Calculated properties

CrSnS₃ (P2₁/m); r²SCAN+rVV10; bulk over shear modulus 1.72; longitudinal sound speed 4.23 km/s; transverse sound speed 2.42 km/s; mean sound speed 2.69 km/s; Debye temperature 293 K; minimum lattice thermal conductivity 0.68 W/(m K)
Nb₂WSi₆ (C222); r2SCAN; plasma frequency 2.78 eV; rms Fermi velocity 3.86 ×10⁵ m/s; resistivity times mean free path 28.2 ×10⁻¹⁶ Ω m²; lowest plasma frequency 2.18 eV; highest plasma frequency 3.44 eV; resistivity times mean free path along best axis 22.6 ×10⁻¹⁶ Ω m²
Na8Fe2O7 (P21/c); HSE06; theoretical band gap 3.48 eV
SrPuNbO₆ (P3̄1c); r²SCAN shifted to the HSE06 gap; onset of direct absorption at 1 per μm 3.36 eV; theoretical onset above band gap 0.15 eV; onset of direct absorption at 10 per μm 4.67 eV; direct absorption at 589 nm 0.00 per μm; efficiency of an ideal solar cell 0.5 μm thick by direct absorption 1.2 %
Nb₁₅Rh (Pm3̄m); r2SCAN; elastic constant (C11) 284 GPa; elastic constant (C12) 133 GPa; elastic constant (C44) 34.6 GPa
Ti₂VNiIr₂Al₂ (P4̄m2); r2SCAN; field gradient Vzz (Ti) -0.30 ×10²¹ V/m²; field gradient's asymmetry (Ti) 0.38; quadrupole coupling size (Ti) 1.80 MHz; highest NQR line (Ti) 0.379 MHz; field gradient Vzz (V) 0.38 ×10²¹ V/m²; field gradient's asymmetry (V) 0.09
LiNpZrSe₄ (Imma); r²SCAN+rVV10; spin polarisation of current 80 %
YCrPaO₆ (P312); r²SCAN shifted to the HSE06 gap; theoretical onset above band gap 0.00 eV; onset of direct absorption at 10 per μm 2.09 eV; direct absorption at 589 nm 17 per μm; efficiency of an ideal solar cell 0.5 μm thick by direct absorption 20.0 %
Fe₃Pt (Cmcm); r2SCAN; wavelength (dip in reflectance) 420 nm; reflectance (dip in reflectance) 50 %
RbLiNpBr₅ (C2/c); r²SCAN+U; field gradient Vzz (Rb) 4.08 ×10²¹ V/m²; field gradient's asymmetry (Rb) 0.26; quadrupole coupling size (Rb) 13.2 MHz; highest NQR line (Rb) 6.65 MHz; field gradient Vzz (Li) 0.026 ×10²¹ V/m²; field gradient's asymmetry (Li) 0.71
TlUSeS2 (Pmmn); r²SCAN+rVV10 shifted to the HSE06 gap; refractive index at long wavelengths 3.85; electronic permittivity 14.8; refractive index at 589 nm 3.60; birefringence at long wavelengths 0.574; birefringence at 589 nm 0.488; onset of direct absorption at 1 per μm 0.53 eV
MnAu₂ (Cmcm); r2SCAN; plasma frequency 4.55 eV; rms Fermi velocity 6.60 ×10⁵ m/s; resistivity times mean free path 16.8 ×10⁻¹⁶ Ω m²; lowest plasma frequency 4.01 eV; highest plasma frequency 5.00 eV; resistivity times mean free path along best axis 14.3 ×10⁻¹⁶ Ω m²
Na₃PrPm₂S₆ (C2/m); r2SCAN; nearest neighbours (Pm–S) 2.83 Å; nearest neighbours (Pr–S) 2.86 Å; nearest neighbours (Na–S) 2.93 Å
Ba3Ag3Ga8 (Immm); r2SCAN; resistivity times mean free path along worst axis 26.7 ×10⁻¹⁶ Ω m²
K₂TaNbO₆ (P4mm); r2SCAN; cohesive energy with spin-orbit coupling 6.11 eV/atom
K₂LaAcO₄ (P2/m); r2SCAN; nearest neighbours (La–O) 2.47 Å; nearest neighbours (Ac–O) 2.53 Å; nearest neighbours (K–O) 2.87 Å
CaBiBS₄ (C2/m); HSE06; theoretical least direct gap 2.56 eV; theoretical band gap with spin-orbit coupling 2.39 eV; theoretical least direct gap with spin-orbit coupling 2.47 eV
SrSc(PO₄)₂ (C2/m); r2SCAN; quadrupole coupling size (Sc) 9.96 MHz; highest NQR line (Sc) 2.05 MHz; field gradient Vzz (P) 1.40 ×10²¹ V/m²; field gradient's asymmetry (P) 0.10
Co₆NiPt₅ (Immm); r2SCAN; magnetisation 1.12 T; spin polarisation at Fermi level -53 %
CuCd₂F₈ (C2/m); r2SCAN; distance to the next valence band of its spin 0.00 eV
NaCaTiTaO₆ (Pc); HSE06; theoretical band gap 4.09 eV
Rb₃HTe (Pm3̄m); r²SCAN+rVV10; formation energy -0.86 eV/atom
Cs₃F₅ (Fdd2); r2SCAN; nearest neighbours (F–F) 2.00 Å; nearest neighbours (Cs–F) 2.95 Å
Zr₂Au₆Zn (C2/m); r2SCAN; nearest neighbours (Au–Au) 2.83 Å; nearest neighbours (Au–Zn) 2.83 Å; nearest neighbours (Zr–Au) 2.85 Å
Sc4PtZn3 (P4/mmm); r2SCAN; mean Bader charge (Sc) 1.51 e; mean Bader charge (Pt) -1.95 e; mean Bader charge (Zn) -1.36 e
Hf₂S (P3̄m1); r2SCAN; states at Fermi level with spin-orbit coupling 0.25 per eV per atom; cohesive energy with spin-orbit coupling 6.13 eV/atom
CaPd₅Au₂ (I4/mmm); r2SCAN; nearest neighbours (Ca–Pd) 2.84 Å; nearest neighbours (Pd–Au) 2.84 Å; nearest neighbours (Pd–Pd) 2.84 Å
Y₃BiSe (Pnma); r²SCAN+rVV10; electrons per atom (filled shells, Se 4p) 4.5; band centre from the Fermi level (filled shells, Se 4p) -5.04 eV
Sm₂Cu₂In (P4/mbm); r2SCAN; volume 22.0 Å³/atom
LiHoF₄ (I4₁/a); r²SCAN shifted to the HSE06 gap; refractive index at long wavelengths 1.48; electronic permittivity 2.20; refractive index at 589 nm 1.49; birefringence at long wavelengths 0.012; birefringence at 589 nm 0.012; Abbe number 110 [experiment: refractive index = 1.498 (single crystal, at 589 nm, along c)]
PbFe(TeO₃)₂ (C2/c); r²SCAN+U+rVV10; sizes of spin moments (with spin-orbit coupling, Fe) 3.32 μB; net spin moment (with spin-orbit coupling) 4.00 μB per formula unit
CsKMg₂As₂ (P4mm); r2SCAN; r2SCAN gap without the coupling 1.66 eV